Simulation summary

formula & symmetry & case & functional & remark & segregation energy at the site closest to the fault plane (negative = bound) [eV] \\
\hline
SiC & F-43m, #216 & substitutional Al on the C sublattice at an anti-phase boundary on (110), after a lateral shift from the ideal structure, charge state -1 & PBEsol on r2SCAN geometries & not checked against measurements; the reference site may not be converged & -3.534 \\
Ru & P6_3/mmc, #194 & Pb substituting for Ru at the I2 intrinsic stacking fault on (0001) & r²SCAN & not checked against measurements; the reference site may not be converged & -1.054 \\